DFT results

Q: What does PBEsol give for YAlTe2 (space group Pm, monoclinic)?
A: The bulk modulus B is 61 GPa.

Task: estimate the PBEsol result for Li2Ba2ZrSe5 (space group C2/m, monoclinic).
Answer: bulk modulus B 38 GPa